Computed values

dielectric-dependent PBE0 gives amorphous Si1O1.45N0.36 on monolayer WSe2 (remark: a learned potential made the glass; this method failed its lab check) a calculated forbidden gap width of the dielectric of 7.397 eV. r²SCAN gives crystalline W3HfN4 on amorphous ZrO2 (remark: a learned potential made the glass) a metal work function after separation from the dielectric of 4.451 eV and an unrelaxed interfacial separation energy per unit area of 1.677 J m⁻². r2SCAN+rVV10 predicts that P6$_{3}$/mmc LiO(10$\bar{1}$0) with a P4mm PbTiO$_{3}$(210) overlayer has a work of separation of 0.90 J m⁻², a shortest nearest-neighbor distance across the interface of 1.82 Å and an interface dipole potential of 2.31 eV. r2SCAN+rVV10 with HSE06 band edges predicts that P$\bar{4}$3m Cu$_{3}$VSe$_{4}$(110) on Ia$\bar{3}$ Y$_{2}$O$_{3}$(110) has a valence band lineup (film measured from the substrate) of 2.25 eV and a conduction band lineup (film measured from the substrate) of -1.73 eV. r2SCAN with HSE06 band edges gives a NiP/InAlAs$_{2}$(001) stack (remark: this method failed its lab check) a φ$_{Bn}$ of 0.67 eV and a φ$_{Bp}$ of 0.69 eV. r2SCAN+rVV10 with HSE06 band edges gives a P6$_{3}$/mmc VP(10$\bar{1}$0) contact to P2$_{1}$/c Ba$_{2}$Bi$_{2}$O$_{5}$(100) (remark: this method failed a lab check: a barrier's change between two metals on one substrate) a φ$_{Bn}$ of 0.37 eV and a φ$_{Bp}$ of 2.36 eV. r2SCAN+rVV10 predicts that Pm-3m RuAl(100) on P63/mmc BaNiO3(11-20) (remark: this method failed a lab check: work of separation) has a work of separation of 3.04 J m⁻². dielectric-dependent PBE0 gives the Ge/Hf$_{0.7}$Ta$_{0.3}$O$_{2.15}$ interface (remark: a learned potential made the glass; this method failed its lab check) a calculated forbidden gap width of the dielectric of 5.757 eV. HSE06 predicts that interfacial Cl interstitial, NiSi(212) on Si(001) (1.69×10¹⁴ atoms/cm²) (remark: another sort of site lies lower; an idealized interface; the same calculation in r2SCAN failed its lab check) has an electron SBH of 0.50 eV and a hole barrier height of 0.65 eV. r2SCAN+rVV10 with HSE06 band edges predicts that a WN (0001) (P-6m2) contact to LiCoO2 (0001) (R-3m) (remark: this method failed a lab check: a barrier's change between two metals on one substrate) has a φ$_{Bn}$ of 2.52 eV and a φ$_{Bp}$ of 1.73 eV. r²SCAN gives HfAl3 on Ga2AsP(110) an areal energy density of the interface of 1.18 J m⁻². r2SCAN+rVV10 predicts that P-3m1 Sb2Te(0001) on R-3m Sb2Te2Se(0001) (remark: this method failed a lab check: work of separation) has a work of separation of 0.37 J m⁻².